DFT results

We ran AFQMC on cohesion (with the RPA's size correction) on Be₃P₂ (space group P6₃/mmc) and found that its AFQMC cohesive energy is 3.70 eV per atom and its relative correlation contribution to the cohesive energy is 35 %.
When HfFe₃As₄ (space group Pm) is calculated with r2SCAN, the atomic volume is 16.4 Å^3/atom.
When LaFe₂CAs (space group Cmcm) is calculated with r2SCAN, the bulk elastic modulus is 97 GPa.
When BiV₃O₆ (space group Pbcm) is calculated with r2SCAN+U+rVV10, the formation enthalpy is -2.23 eV per atom.
When CoOF (space group P2₁/m) is calculated with r2SCAN+U+rVV10, the atomic volume is 10.1 Å^3/atom.
When Ca2Cu5N3 (space group Amm2) is calculated with r2SCAN, the crystallographic density Dx is 4.78 g/cm³, the energy relative to competing phases is 164 meV/atom, the cohesive energy of the solid is 4.03 eV per atom and the density of states at the Fermi energy is 0.15 per eV per atom.
When MoS4 (amorphous) is measured, the optical gap is 1.55 eV (film, S/Mo ratio approximately 4, pulsed laser deposited, Tauc plot). When MoS₄ (space group Cmmm) is calculated with HSE06, the calculated Eg is 0.00 eV.
We ran r2SCAN+U on Mn₅O₈ (space group R3̄) and found that its bulk elastic modulus is 161 GPa.
We ran r2SCAN on the (103) facet of V₆ZnIn (space group P4/mmm) and found that its electron work function is 3.98 eV.
When TaFe5C (space group P4/mmm) is calculated with r2SCAN, the maximum local magnetic moment is 2.92 μB, the magnetization is 1.81 T, the absolute DOS spin polarization at EF is 45 % and the energetic preference for ferromagnetism over the lowest-lying alternative ordering is 33 meV per magnetic atom.
We ran r2SCAN on Tc₅RuSb (space group P2₁/m) (non-spin-polarized) and found that its crystallographic density Dx is 11.34 g/cm³, its cohesive energy of the solid is 5.62 eV per atom and its density of states at the Fermi energy is 0.917 per eV per atom.
When Ni3Ge4 (space group C2/m) is calculated with the learned potential PET-OMATPES, at its own relaxed structure and not DFT's, the volume V after geometry optimisation with a machine-learned force field is 14.02 Å^3/atom, the formation energy from a machine learning potential at its own optimized geometries is -0.192 eV per atom and the ML-potential decomposition energy (negative if stable, all structures relaxed with the same potential) is 26 meV/atom.